Simulation summary

[LAK on r²SCAN geometries] a-InGaZnO4 (cooling rate 270 K/ps), O vacancy (charge +1; the missing O was bonded to 2 In and 1 Zn; nearest metals Zn at 1.9 Å, In at 2.2 Å, In at 2.5 Å, Zn at 2.8 Å and Zn at 3.1 Å) (remark: not checked against measurements; a learned potential made the glass; this form is never the stable one in HSE06): standard deviation of the whole ESR pattern from In, Ga and H hyperfine splittings = 302.8 mT, standard deviation of the whole ESR pattern from In, Ga and H hyperfine splittings (without the nucleus that adds most) = 5.4 mT, participation ratio of the spin (as a share of a cell of about 170 atoms) = 0.048